Simulation summary

InGa₂Sb₃ (#156) | GGA-PBEsol (remark: without LO-TO splitting) | top zone-centre optical mode: 211 cm-1
cadmium hafnate (#161), on the lattice of ZnHfO3 | PBE+U | calculated minimum vertical band gap: 3.028 eV
Ti₂CoNi₃Si₆ (#38) | GGA-PBE (remark: without LO-TO splitting) | top zone-centre optical mode: 376 cm-1
TaNbAsP (#44), -2% biaxial strain in the (001) plane | PET-MAD-S 1.6 (machine-learned potential) | mean atomic volume: 16.3 Å^3/atom
antifluorite sodium selenide (#225), +1% biaxial strain in the (110) plane | PET-OMat-S (machine-learned potential) | ΔE vs. the undeformed cell: 0.817 meV atom⁻¹ | direction-averaged in-plane stress σ_ip (positive for tension): 0.486 GPa
SnSi₅Ge₆ (#6) | HSE | calculated minimum vertical band gap: 0.967 eV
HfTi₃O₈ (#12), +2% biaxial strain in the (100) plane | GGA-PBE | hole eff. mass (directional harmonic avg.): 2.506 m_e
zirconium titanate (#65), +0.5% biaxial strain in the (001) plane | rigid-ion Morse (force field) | mean atomic volume: 11.7 Å^3/atom
W₂TeS₆O₃ (#65) | r²SCAN | density of states N(E) averaged over approximately E_F ± 0.4 eV: 0.416 states/eV per atom
Ti12BCSi4 (P-62m), -0.8% biaxial strain in the (0001) plane | GGA-PBE | lattice constant a: 6.704 angstrom | lattice constant c: 6.619 angstrom | mass density: 4.574 g/cc | ⟨d_NN⟩: 2.472 angstrom | minimum first-shell coordination distance d_min of Si: 2.618 angstrom | d_max from Si to its first coordination shell: 2.640 angstrom
Sn₂Si₄C₃Ge₃ (#156), at 1 GPa | rev-vdW-DF2 | lattice constant a: 3.127 angstrom | lattice constant c: 23.30 angstrom | mass density: 5.079 g/cc | ⟨d_NN⟩: 2.177 angstrom | minimum first-shell coordination distance d_min of C: 1.867 angstrom | d_max from C to its first coordination shell: 1.921 angstrom
ZrMoO4 (P21), +4.5% uniaxial strain along [001], other dimensions held | r²SCAN+rVV10 | calculated VBM–CBM gap: 0.00 eV
In6P5As (Pm), +3% biaxial strain in the (001) plane | PET-OMAD-S (machine-learned potential) | ΔE vs. the undeformed cell: 18.40 meV atom⁻¹ | direction-averaged in-plane stress σ_ip (positive for tension): 3.588 GPa
MgAg₆Cl₈ (#225), +1.6% biaxial strain in the (110) plane, other dimensions held | GFN1-xTB (tight binding) | ΔE vs. the undeformed cell: 4.079 meV atom⁻¹ | direction-averaged in-plane stress σ_ip (positive for tension): 1.769 GPa
RbKHgO2 (I4mm), -1.2% uniaxial strain along [001] | PBE0@PBE | calculated VBM–CBM gap: 4.33 eV
copper scandium oxide (#194), on the lattice of CuGaO2 | MACE-MPA-0 (machine-learned potential) | G_Hill: 42.38 GPa | VRH Young's modulus: 119.4 GPa | elastic modulus C11: 284.1 GPa | elastic modulus C12: 138.3 GPa | elastic modulus C13: 176.4 GPa | elastic modulus C33: 497.2 GPa